DFT results

Compound	Space group	System	Functional	Remark	Calculated band gap [eV]
Ge5SiN8	R-3m	-	vdW-DF-cx	-	2.08
AuBr	P42/ncm	+2% uniaxial strain along [100], other dimensions held	PBE+D3(BJ)	-	1.56
orthorhombic ScInN2	Pmm2	-	B3LYP	-	2.94
rhombohedral Sn4GeS3Te2	R3m	+1% equibiaxial strain in (0001)	HSE06 hybrid DFT	doubtful: the step to a band edge, which was taken from another method's bands, may not hold here	0.19
orthorhombic CuHgSBr	Pmma	+1% equibiaxial strain in (100)	revTPSS	-	0.56
hexagonal Be2Hf2AlSb	P-6m2	+1.6% equibiaxial strain in (0001)	GGA-PBE	-	0.00
Sn4S5Se3	-	sheet, uniaxially strained in-plane by +0.5%, normal to a shortest lattice vector	HSEsol	-	1.74
rhombohedral InGa5P6	R3	-	PBEsol+D3	-	1.23